Calculated properties

Calculations on Mo impurity in Pd2Si (palladium silicide) (P-62m) (rich limits set by the pure elements or spontaneous vacancies, ignoring other compounds) with optB86b-vdW on r2SCAN geometries (remark: the same calculation in r2SCAN missed its lab check) yield an equilibrium activation energy for diffusion by the Pd vacancy mechanism, relative to its most stable site (Pd-rich limit) of 3.26 eV and an equilibrium Ea for Pd-vacancy-assisted diffusion from the ground-state site, Si-rich of 1.89 eV.